With GGA-PBEsol, we obtain for gamma-TiCu in P4/nmm (-0.5% biaxial strain in the (100) plane) a c lattice constant of 5.814 Å, a crystal density of 6.693 g/cm^3, a mean NN distance of 2.567 Å, a min. Ti–1NN distance of 2.605 Å, a distance from titanium to the furthest atom in its first coordination sphere of 3.108 Å and a strain along the (100) plane normal of 0.626 %. Experimentally, unstrained TiCu (amorphous) has a density of 6.25 g/cm³. Experimentally, unstrained TiCu (γ, B11, P4/nmm) has a = 3.11, c = 5.89 Å.

With GGA-PBEsol, we obtain for AlPO4 in I-4, no. 82 (uniaxially strained by +1.2% along [110]) a c lattice constant of 7.398 Å, a crystal density of 2.116 g/cm^3, a mean NN distance of 1.568 Å, a min. O–1NN distance of 1.533 Å, a distance from oxygen to the furthest atom in its first coordination sphere of 1.533 Å and an avg. transverse strain ε_T of -0.012 %. In the lab, unstrained AlPO4 (berlinite, P3121) shows a density of 2.618 g/cm³ (calculated from X-ray cell).

With GGA-PBE, we obtain for Zr2PtNiSn2 in R3m, no. 160 (uniaxially strained by -3% along [1-100]) a c lattice constant of 21.97 Å, a crystal density of 9.111 g/cm^3, a mean NN distance of 2.655 Å, a min. Ni–1NN distance of 2.639 Å, a distance from nickel to the furthest atom in its first coordination sphere of 2.713 Å and an avg. transverse strain ε_T of 0.891 %.

With DFT-LDA, we obtain for ZrMo2N3 in P6322, no. 182 (+1.2% (11-20) biaxial strain) a c lattice constant of 5.773 Å, a crystal density of 8.588 g/cm^3, a mean NN distance of 2.181 Å, a min. Mo–1NN distance of 2.161 Å, a distance from molybdenum to the furthest atom in its first coordination sphere of 2.242 Å and a strain along the (11-20) plane normal of -1.115 %.

Calculations on SmLaSb2Te2 in P4mm (+1.5% biaxial strain in the (100) plane) with GGA-PBEsol yield a c lattice constant of 9.440 Å, a crystal density of 7.336 g/cm^3, a mean NN distance of 3.149 Å, a min. La–1NN distance of 3.201 Å, a distance from lanthanum to the furthest atom in its first coordination sphere of 3.445 Å and a strain along the (100) plane normal of -1.196 %.

With GGA-PBEsol, we obtain for InAlO3 in R3c, no. 161 (+0.5% (11-20) biaxial strain) a c lattice constant of 13.41 Å, a crystal density of 6.130 g/cm^3, a mean NN distance of 1.937 Å, a min. O–1NN distance of 1.891 Å, a distance from oxygen to the furthest atom in its first coordination sphere of 2.289 Å and a strain along the (11-20) plane normal of -0.331 %.

Calculations on CdSb in P4/mmm with r²SCAN (remark: doubtful) yield a c lattice constant of 11.97 Å.

Calculations on CdGeSTe in R3m, no. 160 with r²SCAN (remark: doubtful) yield a c lattice constant of 20.91 Å.